According to RPBE//rev-vdW-DF2, CH3N(C)CH2CH2N(C)CH3 adsorbed on Al/Co-terminated CoAl(110) (remark: the same calculation in rev-vdW-DF2 missed its lab check) has an energy of formation from CH₄(g), NH₃(g) and H₂(g) of 7.73 eV.
According to rev-vdW-DF2, CH₃C(CH₂)CH₂ adsorbed on the W (110) facet (remark: this method missed its lab check) has an energy of formation from CH₄(g) and H₂(g) of 1.42 eV.
At the HSE06 hybrid DFT level, an interstitial N₂ molecule in a-InGaZnO of composition In:Ga:Zn = 5:1:3 (cavity-adjacent position occupied in the 0 charge state by molecular N₂, with a 2.24 Å Zn–N bond and the second N uncoordinated by metal, εF at the CBM, chemical potential taken from N₂ gas) (remark: a learned potential made the glass; not checked against measurements; without dispersion; one site in one model) shows a formation energy in charge state 0 of 1.84 eV.
At the DD-PBE0 level, F on O's site in amorphous In-Zn oxide (In:Zn = 1:5) (mean over sites, Fermi level at the conduction band minimum, against ½F2 and ½O2) (remark: a learned potential made the glass; not checked against measurements; some of its traps are shallow in r2SCAN, and may ionise in a larger cell) shows a formation energy in charge state -1 of 0.43 eV.
At the optB88-vdW//rev-vdW-DF2 level, MoO(CH₂CHCH₂) adsorbed on the Mo (111) facet (remark: the same calculation in rev-vdW-DF2 missed its lab check) shows a ΔE_form (ref. Mo(s), CH₄(g), H₂O(g), H₂(g)) of 0.07 eV.
According to rev-vdW-DF2, CH₂CHCH adsorbed on the Ir (111) facet (remark: this method missed its lab check) has an energy of formation from CH₄(g) and H₂(g) of 2.00 eV.
According to HSE06 hybrid DFT, the O-site F dopant in a-InGaZnO₄ (270 K/ps quench) (O site, pre-defect bonds 1.90/2.04 Å to Ga and 2.12/2.30 Å to In, EF = EC, vs. ½F₂ and ½O₂) (remark: a learned potential made the glass; not checked against measurements; one site in one model) has a formation energy in charge state +1 of -0.81 eV and a formation energy in charge state -1 of 1.02 eV.
At the r²SCAN+rVV10//rev-vdW-DF2 level, Ru(Me-amd) adsorbed on Ru/Si-terminated CsCl-type RuSi(110) (Me-amd: N,N'-dimethylacetamidinate) (remark: the same calculation in rev-vdW-DF2 missed its lab check) shows a ΔE_form (ref. Ru(s), CH₄(g), NH₃(g), H₂(g)) of 5.16 eV.